Ca3Al2Te6 [R3], -3% biaxial strain in the (0001) plane, other dimensions held
functional: PBEsol
remark: without LO-TO splitting
highest optical phonon frequency at Γ: 342 cm^-1

ScZrMo4 [F-43m, no. 216]
functional: vdW-DF
density of states N(E) averaged over approximately EF ± 0.2 eV: 0.762 states/eV per atom

La4Rh4PbSi3 [I4mm, no. 107], using the Y4Rh4PbSi3 cell parameters
functional: PET-MAD-S 1.6 (machine-learned potential)
lowest zone-centre optic mode frequency (negative when imaginary): 68.80 cm^-1

Mg3CdZn4Te8 [P3m1]
functional: PET-OMAD-S (machine-learned potential)
ΔHf: -0.5 eV/atom

VTl2F4 [I4/mmm]
functional: PBEsol
remark: doubtful
c-axis length: 14.48 Å

1T-manganese diselenide, +0.75% equibiaxial strain in (0001)
functional: HSE06
magnetization M: 1.0 μ_B/atom
measured: MnSe2 (P-3m1): saturation moment per atom = 1.3 μB (monolayer, film, approximate, MBE-grown on GaSe-seeded GaAs)

NaLi2BrI2 [I4/mmm, no. 139], at p = 2 GPa
functional: MS1
calculated smallest direct gap: 5.279 eV

Fr2K2OCl2 [I4/mmm, no. 139]
functional: optPBE-vdW
ΔHf: -1.8 eV/atom

LiZnP [F-43m], -3% biaxial strain in the (111) plane, other dimensions held
functional: r2SCAN
strain energy per atom: 17.97 meV per atom
average in-plane stress (tensile positive): -6.166 GPa

Mg2SiSe4 [Fd-3m]
functional: HSE06
calculated smallest direct gap: 0.943 eV

Al6As5N [P31m, no. 157]
functional: r2SCAN
direction-averaged hole mass mh (harmonic mean): 0.340 m0
maximum phonon frequency at Γ (simulation cell): 587.2 cm^-1
AlN–AlAs mixing energy (P63mc endmembers as reference): 111.1 meV per atom

SrRh2B2N [I4/mmm]
functional: PBEsol
density of states N(E) averaged over approximately EF ± 0.2 eV: 0.261 states/eV per atom
GH: 75.78 GPa
E_VRH: 200.8 GPa
single-crystal elastic constant C11: 247.6 GPa
single-crystal elastic constant C12: 184.4 GPa
single-crystal elastic constant C13: 130.6 GPa

hexagonal iron monogermanide [P6/mmm, no. 191], uniaxially strained by -3.6% along [1-100], zero transverse strain
functional: PBEsol
lowest zone-centre optic mode frequency (negative when imaginary): 132.2 cm^-1

IrSF [P3m1, no. 156], at p = 2 GPa
functional: vdW-DF-C09
remark: without LO-TO splitting
highest optical phonon frequency at Γ: 472 cm^-1

PtIr2Cu3 [P-6m2, no. 187], +0.75% equibiaxial strain in (0001)
functional: HSE06
density of states N(E) averaged over approximately EF ± 0.2 eV: 0.609 states/eV per atom
strain energy per atom: 2.723 meV per atom
average in-plane stress (tensile positive): 3.978 GPa

Ge2As2S2Te3 [R3m, no. 160]
functional: OFR2
conduction-band effective mass: 0.18 m0